Simulation summary

Formula	Space group	Functional	Result
trigonal Ge3 Si1 Sn2	P3m1, trigonal	DFT-PBEsol	C$_{33}$ 121.0 GPa; C$_{44}$ 32.57 GPa; isotropic Poisson ratio (VRH) 0.252; Vickers hardness predicted by an empirical model 5.294 GPa; longitudinal sound speed in the polycrystalline material 4.543 km s⁻¹; aggregate shear-wave velocity V$_{S}$ 2.615 km s⁻¹
tetragonal Hf1 O1 Sc1	P4/nmm, tetragonal	DFT-PBEsol	C$_{33}$ 193.0 GPa; C$_{44}$ 100.1 GPa; free-carrier plasma energy averaged over all directions 3.976 eV; in-plane Drude plasma frequency 3.804 eV; ω$_{p}$ ∥ c 4.299 eV; product of resistivity and electron mean free path, averaged over directions 13.12 10⁻¹⁶ Ω m²
tetragonal Au1 Sr1 Zn3	I4mm, tetragonal	DFT-PBEsol	C$_{33}$ 91.90 GPa; C$_{44}$ 27.13 GPa; free-carrier plasma energy averaged over all directions 5.923 eV; in-plane Drude plasma frequency 6.335 eV; ω$_{p}$ ∥ c 4.998 eV; product of resistivity and electron mean free path, averaged over directions 10.91 10⁻¹⁶ Ω m²
tetragonal As1 Ba4 P1	P4/mmm, tetragonal	DFT-PBEsol	C$_{33}$ 56.80 GPa; C$_{44}$ 6.26 GPa; free-carrier plasma energy averaged over all directions 2.588 eV; in-plane Drude plasma frequency 2.598 eV; ω$_{p}$ ∥ c 2.567 eV; product of resistivity and electron mean free path, averaged over directions 26.53 10⁻¹⁶ Ω m²